compound, space group, system, theory, magnetization M [μB/atom]
(010)-oriented La2NiRuO6 surface, #14, 8.5 Å thick film, HSE06, 0.40